First-principles data

ZrN (Fm-3m), added Pt atom, having taken the site of one N, which it pushed off / r²SCAN / Bader charge of Pt: -1.44 e / magnetic moment of Pt: 0 μB / relaxation volume: 27.7 Å³ / shortest Pt-N distance: 2.02 Å / shortest Pt-Zr distance: 2.45 Å
Pt(111), with a quarter layer of O in fcc hollows (2×2), surface Pt atom (bonded to 9 Pt, and to O of the adsorbate; 1.2 Å below the adsorbate-free surface's top heavy atom) beside reacted acetic acid (split into C2H3O (on O and Pt) and OH (on Pt)), coverage 0.94 per nm² / r²SCAN on r²SCAN+rVV10 geometries (remark: other products may be lower) / Bader charge of Pt (ground state): 0.20 e / Bader charge of Pt (with the core hole, counting its charge): 0.20 e
AlCTi2 (P6_3/mmc), Pt_Al defect / r²SCAN / Bader charge of Pt: -2.36 e / magnetic moment of Pt: 0 μB / relaxation volume: -2.3 Å³ / shortest Pt-Ti distance: 2.86 Å / shortest Pt-Al distance: 2.96 Å